Crystal  Case  Functional  Remark  Electron affinity [eV]
Sb2S3 (antimony trisulfide)  free-standing 2D crystal  LDA  -  4.42
ordered In0.5Ga0.5Se0.5Te0.5  free-standing 2D crystal, -1.2% biaxial strain in its plane  LDA  doubtful  4.66
AlIn4GaTe3Se3  free-standing 2D crystal, -0.75% biaxial strain in its plane  HSE06@PBE  doubtful  3.56
ZnSnCl6  free-standing 2D crystal, on the lattice of ZnGeCl6  HSE06@PBE  -  4.26